First-principles data

## underdense amorphous InGaZnO<sub>4</sub> of density 4.75 g/cm³, O atom (bonded to 2 In and 1 Ga at 1.85 to 2.12 Å), pristine, quenched model 8
HSE06 on r2SCAN geometries results
remark: such values missed their lab check; a learned potential made the glass
¹⁷O C_Q: 5.35 MHz